First-principles data

We ran BEEF-vdW + harmonic transition-state theory on rescaled rev-vdW-DF2 geometries and vibrations on B out-diffusion at the stepped Rh(211) surface (boron at 1.4 atoms per nm², moving from its lowest energy minimum at depths of 2.15 to 4.3 Å to its lowest at depths up to 2.15 Å) (remark: not checked against measurements) and found that its log10 k (k in s⁻¹) at 200 °C is -5.5, its log10 k (k in s⁻¹) at 300 °C is -2.2 and its log10 k (k in s⁻¹) at 400 °C is 0.1.
We ran r2SCAN+rVV10 + harmonic transition-state theory on rescaled rev-vdW-DF2 geometries and vibrations on F out-diffusion at Si-terminated IrSi(011) (b < a < c setting, F coverage 1.3 nm⁻², lowest-energy site ≤ 2.15 Å deep → lowest-energy surface site) (remark: not checked against measurements; a host atom moved far off its site; the saddle leads to a state with a displaced host atom) and found that its log10 k (k in s⁻¹) at 200 °C is -6.1, its log10 k (k in s⁻¹) at 300 °C is -2.8 and its log10 k (k in s⁻¹) at 400 °C is -0.5.
We ran r2SCAN+rVV10 + harmonic transition-state theory on rescaled rev-vdW-DF2 geometries and vibrations on S diffusion into the Ru(10-10) surface (1.4 S atoms/nm², from the most stable surface site to the most stable site 2.15–4.3 Å below the surface) (remark: not checked against measurements; rough, as the saddle is mainly a motion of other atoms; the saddle leads to a state with a displaced host atom) and found that its log10 k (k in s⁻¹) at 200 °C is -60.7, its log10 k (k in s⁻¹) at 300 °C is -48.0 and its log10 k (k in s⁻¹) at 400 °C is -39.1.
We ran transition-state theory on r2SCAN+rVV10 on the reaction Si-O + CH3OH → Si-OCH3 + H-O of one molecule with one Si-O bond in amorphous Zn2SiO4 (at one 1.62 Å bond picked as typical, with the attacked Si bonded to 4 O, and the leaving O to 1 Si and 2 Zn at angles of 120° and 141° to the bond) (remark: not checked against measurements; a learned potential made the glass; other bonds change too; the search is unsure in glasses with a metal; includes the molecule's move from another atom, where it may react more easily; rough, as the saddle's unstable mode wasn't resolved; leaves out any barrier to the bond's final parting; no tunnelling or back reaction) and found that its log10 of the rate constant in s⁻¹ from the pre-reaction complex at 400 °C is 12.3 and its log10 of the rate constant in s⁻¹ from the pre-reaction complex at 900 °C is 12.5.
When outward N diffusion at W(100) (nitrogen at 1.2 atoms per nm², moving from its lowest energy minimum at depths of 2.15 to 4.3 Å to its lowest at depths up to 2.15 Å) is calculated with rev-vdW-DF2 + harmonic transition-state theory (remark: this method missed its lab check), the log10 k (k in s⁻¹) at 200 °C is 4.8, the log10 k (k in s⁻¹) at 300 °C is 6.3 and the log10 k (k in s⁻¹) at 400 °C is 7.3.
When P diffusion into the Cu(100) surface (1.7 P atoms/nm², from the most stable surface site to the most stable site 2.15–4.3 Å below the surface) is calculated with rev-vdW-DF2 + harmonic transition-state theory (remark: not checked against measurements; the saddle leads to a state with a displaced host atom), the log10 k (k in s⁻¹) at 200 °C is -21.8, the log10 k (k in s⁻¹) at 300 °C is -15.8 and the log10 k (k in s⁻¹) at 400 °C is -11.6.
We ran r2SCAN+rVV10 + harmonic transition-state theory on rescaled rev-vdW-DF2 geometries and vibrations on outward C diffusion at the Al-terminated (110) surface of γ-TiAl (indices of the four-atom cell, 1.5 C atoms/nm², from its most stable site up to 2.15 Å deep to that on the surface) (remark: not checked against measurements; the slab may have a lower magnetic state) and found that its log10 k (k in s⁻¹) at 200 °C is -12.3, its log10 k (k in s⁻¹) at 300 °C is -7.9 and its log10 k (k in s⁻¹) at 400 °C is -4.7.
We ran RPBE + harmonic transition-state theory on rescaled rev-vdW-DF2 geometries and vibrations on upward diffusion of subsurface phosphorus at the Si/Ti-terminated (0001) facet of Ti₅Si₃ (θ_P = 2.1 nm⁻², IS: lowest subsurface minimum at depth ≤ 2.15 Å, FS: lowest on-surface minimum) (remark: not checked against measurements) and found that its log10 k (k in s⁻¹) at 200 °C is -14.8, its log10 k (k in s⁻¹) at 300 °C is -9.9 and its log10 k (k in s⁻¹) at 400 °C is -6.5.
We ran transition-state theory on r2SCAN+rVV10 on the reaction Si-O + H2S → Si-SH + H-O of one molecule with one Si-O bond in OSG (SiCOH) with one methyl group per Si atom (modeled as Si₂₂C₂₂O₃₃H₆₆) (scission of a representative 1.61 Å bond, with 3 O and 1 C around the attacked silicon and 2 Si subtending 149° at the leaving oxygen) (remark: not checked against measurements; the glass is a bond-switching model; may be several orders of magnitude too high; rough, as the saddle's unstable mode wasn't resolved; a higher saddle may lie on the way; no tunnelling or back reaction) and found that its log10 of the rate constant in s⁻¹ from the pre-reaction complex at 25 °C is -27.8 and its decadic logarithm of the rate in s⁻¹, normalised per bond, with the dissolved molecules in equilibrium with 1 bar of gas at 25 °C is -28.0.
We ran rev-vdW-DF2 + harmonic transition-state theory on N out-diffusion at the stepped Ir(211) surface (N overlayer of areal density 9.6 nm⁻² (7 atoms per cell), most weakly held atom rising from its optimal site 2.15 to 4.3 Å beneath the surface to its optimal site no more than 2.15 Å beneath it, remainder left adsorbed) (remark: not checked against measurements) and found that its log10 k (k in s⁻¹) at 200 °C is -2.0, its log10 k (k in s⁻¹) at 300 °C is 0.7 and its log10 k (k in s⁻¹) at 400 °C is 2.5.
We ran rev-vdW-DF2 + harmonic transition-state theory on N diffusion into the Si-terminated (112) surface of tetragonal WSi₂ (8 N adatoms per cell (9.7 per nm²), the least tightly bound one going from its lowest-energy absorbed state up to 2.15 Å deep to the lowest-energy one 2.15–4.3 Å deep, the rest staying on the surface) (remark: not checked against measurements; the layer reconstructs the surface, and other reconstructions may be lower) and found that its log10 k (k in s⁻¹) at 200 °C is -19.2, its log10 k (k in s⁻¹) at 300 °C is -13.5 and its log10 k (k in s⁻¹) at 400 °C is -9.6.
We ran rev-vdW-DF2 + harmonic transition-state theory on O migration toward the interior of RuAl at its Al/Ru-terminated (110) facet (4 O adatoms per cell (5.3 per nm²), the least tightly bound one going from its lowest-energy absorbed state up to 2.15 Å deep to the lowest-energy one 2.15–4.3 Å deep, the rest staying on the surface) (remark: not checked against measurements) and found that its log10 k (k in s⁻¹) at 200 °C is -5.7, its log10 k (k in s⁻¹) at 300 °C is -2.5 and its log10 k (k in s⁻¹) at 400 °C is -0.2.
We ran transition-state theory on r2SCAN-D4//PBE0-D3(BJ) with Lindemann falloff on the gas-phase reaction Al(CH3)I2 → AlI + CH3I (remark: the same calculation in ωB97M-V missed its lab check on main-group rates; the program warned about an electronic state) and found that its log10 of the rate coefficient in s⁻¹ at 300 °C with N₂ as bath gas at 100 Pa is -20.2.
We ran r2SCAN+rVV10 + harmonic transition-state theory on rescaled rev-vdW-DF2 geometries and vibrations on O diffusion toward the bulk at the Si-terminated ZrSi₂(021) surface (axes c < a < b, 1.6 O atoms/nm², from the most stable surface site to the most stable site within 2.58 Å below the surface) (remark: not checked against measurements; a lower route may have been missed) and found that its log10 k (k in s⁻¹) at 200 °C is -16.3, its log10 k (k in s⁻¹) at 300 °C is -11.2 and its log10 k (k in s⁻¹) at 400 °C is -7.6.
When the reaction B-N + CH3OH → B-OCH3 + H-N of one molecule with one B-N bond in amorphous Si₂₈B₂₄N₅₄C₈H₁₀ cell representing SiBCN with 8 at.% H (representative site, bond length 1.43 Å, first shell of attacked B: 2 N + 1 C, first shell of leaving N: 2 B + 1 Si at 107° and 120° to the bond) is calculated with transition-state theory on r2SCAN+rVV10 (remark: not checked against measurements; the glass is a bond-switching model; other bonds change too; this glass's gap and easiest reactions may be those of defects; the highest of 2 saddles; the H passes by way of another atom; the attacked bond doesn't fully break; no tunnelling or back reaction), the log10 of the rate constant in s⁻¹ from the pre-reaction complex at 400 °C is -2.5, the decadic logarithm of the rate in s⁻¹, normalised per bond, with the dissolved molecules in equilibrium with 1 bar of gas at 400 °C is -3.6, the log10 of the rate constant in s⁻¹ from the pre-reaction complex at 900 °C is 3.0 and the decadic logarithm of the rate in s⁻¹, normalised per bond, with the dissolved molecules in equilibrium with 1 bar of gas at 900 °C is -0.7.
We ran transition-state theory on r2SCAN+rVV10 on the reaction Se-Se + H2S → Se-SH + H-Se of one molecule with one Se-Se bond in glassy GeSe₂ (at one 2.36 Å bond picked as typical, with the attacked Se bonded to 1 Ge and 1 Se, and the leaving Se to 1 Se and 1 Ge at an angle of 101° to the bond) (remark: not checked against measurements; a learned potential made the glass; other bonds change too; may be several orders of magnitude too high; the highest of 2 saddles; a higher saddle may lie on the way; no tunnelling or back reaction) and found that its log10 of the rate constant in s⁻¹ from the pre-reaction complex at 25 °C is -17.4 and its decadic logarithm of the rate in s⁻¹, normalised per bond, with the dissolved molecules in equilibrium with 1 bar of gas at 25 °C is -20.0.